* adsorbate-free Ir(111), Cl atom (bonded to 3 Ir of the surface) of the adsorbed product of the step BCl3 → BCl2* + Cl*, θ = 0.98 nm⁻²: r2SCAN on r2SCAN+rVV10 geometries (remark: the product may have lower forms) initial-state Bader charge of Cl (no core hole) -0.35 e, QTAIM charge of Cl in the presence of the core hole, including the hole's charge 0.02 e, adsorbate Bader electron gain in the core-hole state (overstates charge transfer) 0.67
* unpassivated germanium (100) in the p(2×2) tilted-dimer structure, Cl atom (bonded to Mo) of intact adsorbed MoO2Cl2, θ = 0.78 nm⁻²: r2SCAN on r2SCAN+rVV10 geometries initial-state Bader charge of Cl (no core hole) -0.49 e